Calculated properties

Hf6TeSe3 [Amm2], +0.5% biaxial strain in the (001) plane by r2SCAN+D3(BJ) → density of states within about 0.2 eV of the Fermi level 0.326 states/eV per atom, energy relative to the unstrained cell 0.890 meV/atom, mean in-plane stress, positive in tension 1.270 GPa
IrPtCu [P4/nmm, no. 129] by optB88-vdW → volume 14 Å³/atom
BeCd5S4Se2 [Cm, no. 8] by r²SCAN → mean distance from the Be site to its 4 nearest neighbours 2.289 Å
Cd3Mg4S6Se [R3m, no. 160] by LDA (remark: doubtful: it includes the strain energy of another functional's geometry) → energy of formation -1.1 eV/atom
InBSb2 [P-4m2, no. 115], uniaxial [100] strain of +1% by PBEsol → density of states within about 0.2 eV of the Fermi level 0.147 states/eV per atom, energy relative to the unstrained cell 0.352 meV/atom, uniaxial stress, positive in tension 0.469 GPa
InGaAl2Sb4 [P-42m] by PET-OMat-S+D3(BJ) (machine-learned potential) → shear modulus (Hill average) 24.48 GPa, Young's modulus (Hill average) 62.84 GPa, elastic constant C11 69.84 GPa, elastic constant C12 37.74 GPa, elastic constant C13 37.83 GPa, elastic constant C33 69.41 GPa
Ga4N3As [P3m1] by r²SCAN → lattice constant a 3.362 Å, lattice constant c 11.26 Å, density 5.964 g/cm³, mean distance to the nearest neighbour 2.006 Å, shortest distance from As to its first shell of neighbours 2.294 Å, longest distance from As to its first shell of neighbours 2.459 Å
K2RuBr6 [Fm-3m] by PBEsol (remark: without LO-TO splitting) → top optical phonon 247 cm-1
Sr2LaFe2RuO9 [P-3m1, no. 164] by r²SCAN → net moment 0.7 μB/atom
Mg2CdZn2O5 [R-3m, no. 166] by PBEsol → lowest optical phonon at the zone centre (negative if imaginary) 72.77 cm⁻¹, mean electronic relative permittivity 4.606, mean lattice thermal conductivity at 300 K 5.984 W/(m K), lattice thermal conductivity across the c axis at 300 K 6.739 W/(m K), lattice thermal conductivity along the c axis at 300 K 4.475 W/(m K), mean lattice thermal conductivity at 300 K with a single isotope of each element 6.079 W/(m K)
ScCo4Au [F-43m, no. 216] by PBEsol+DMFT → largest lasting moment of a d shell in the paramagnet 0.814 μB, largest instantaneous moment of a d shell 1.588 μB, mass enhancement of the quasiparticles 2.446
In5Al2As5Bi2 [R3m, no. 160] by PET-MAD-S 1.6 (machine-learned potential) → lowest optical phonon at the zone centre (negative if imaginary) 21.29 cm⁻¹
Rb4HgP2 [R-3m, no. 166] by r2SCAN+SOC → energy of formation -0.5 eV/atom
HfPd2Ag [I4/mmm, no. 139] by PBEsol → elastic Debye temperature 315.5 K
CoRhAg2Te8 [C2/m, no. 12] by MS1 → volume 26 Å³/atom
Bi2S2Se [R-3m, no. 166], uniaxial [1-100] strain of +0.8% by CAM-B3LYP → computed band gap 4.1 eV
Y2CuAgSn [Amm2, no. 38], P = 2 GPa by r²SCAN (remark: without LO-TO splitting) → top optical phonon 195 cm-1
Ni7PdSi4 [I-42m, no. 121] by HSE12 → density of states within about 0.4 eV of the Fermi level 0.262 states/eV per atom
Fr5CuO2Po [P4/mmm, no. 123], +1.5% [110] uniaxial strain, lateral dimensions fixed by r²SCAN → lowest optical phonon at the zone centre (negative if imaginary) 25.70 cm⁻¹
tetragonal SrC2 [I4/mmm], -0.5% biaxial strain in the (100) plane by PET-OMat-S (machine-learned potential) → energy relative to the unstrained cell 0.366 meV/atom, mean in-plane stress, positive in tension -0.650 GPa
MgC2 [P42/mnm], +0.8% biaxial strain in the (110) plane by PBEsol → lowest optical phonon at the zone centre (negative if imaginary) -114.2 cm⁻¹, mean electronic relative permittivity 4.271, long-wavelength refractive index (mean over directions) 2.067
Mg4CuGa [I422], +3% biaxial strain in the (100) plane by PBEsol (remark: without LO-TO splitting) → top optical phonon 270 cm-1
dhcp Pd, uniaxial [11-20] strain of +0.8% by HSE06 (remark: without LO-TO splitting) → top optical phonon 223 cm-1
MgAg2SnSe4 [P-42m, no. 111] by HSE06 → computed band gap 0.9 eV
MnSnF6 [Fm-3m] by TPSS (remark: not the ground state) → computed band gap 1.1 eV
TiNbIn2 [P4/mmm, no. 123] by PBEsol → resistivity times mean free path, ρλ (mean over directions) 13.97 10⁻¹⁶ Ω m², resistivity times mean free path, ρλ (in the basal plane) 13.57 10⁻¹⁶ Ω m², resistivity times mean free path, ρλ (along c) 14.86 10⁻¹⁶ Ω m², Poisson's ratio (Hill average) 0.302
Mn2Pb3Se2Te3 [R3m, no. 160] by SevenNet-l3i5 (machine-learned potential) (remark: not the ground state) → volume 29 Å³/atom
BaGa [Imma, no. 74] by r²SCAN → density of states within about 0.2 eV of the Fermi level 0.647 states/eV per atom, mean Fermi velocity 4.319 10⁵ m/s, Drude plasma energy (mean over directions) 3.327 eV, resistivity times mean free path, ρλ (mean over directions) 21.93 10⁻¹⁶ Ω m²
Cs2PbI4 [C2/m, no. 12] by HSE06 → computed smallest direct gap 3.359 eV
Zr5Nb [C2/m, no. 12] by HSE06 → computed band gap 0.0 eV
NbV3Ni4 [I4mm] by r²SCAN → volume 12 Å³/atom
Ni2In2Sb [P-3m1, no. 164] by r²SCAN → energy of formation -0.1 eV/atom